DFT results

[PET-OMat-S (machine-learned potential)] LaAu4Sn [P6/mmm, #191]: shear modulus (Hill average) = 12.97 GPa, Young's modulus (Hill average) = 36.97 GPa, elastic constant C11 = 124.6 GPa, elastic constant C12 = 105.7 GPa, elastic constant C13 = 54.69 GPa, elastic constant C33 = 95.34 GPa
[MACE-MPA-0 (machine-learned potential)] Ni2PdZn3 [P4/mmm, #123] (remark: doubtful: the cell is unstable against strain in DFT): shear modulus (Hill average) = 38.75 GPa, Young's modulus (Hill average) = 106.2 GPa, elastic constant C11 = 145.9 GPa, elastic constant C12 = 131.6 GPa, elastic constant C13 = 129.6 GPa, elastic constant C33 = 154.9 GPa
[PET-MAD-S 1.6+D3(BJ) (machine-learned potential)] InGaPoSe2 [Cc, #9]: shear modulus (Hill average) = 13.73 GPa, Young's modulus (Hill average) = 33.97 GPa, Poisson's ratio (Hill average) = 0.237, longitudinal speed of sound in a polycrystal = 2.604 km/s, transverse speed of sound in a polycrystal = 1.528 km/s, elastic Debye temperature = 160.3 K
[PET-OMAD-S (machine-learned potential)] ordered Mg0.5Hg0.5S [P-4m2, #115]: shear modulus (Hill average) = 16.14 GPa, Young's modulus (Hill average) = 44.26 GPa, elastic constant C11 = 86.38 GPa, elastic constant C12 = 38.25 GPa, elastic constant C13 = 50.95 GPa, elastic constant C33 = 63.46 GPa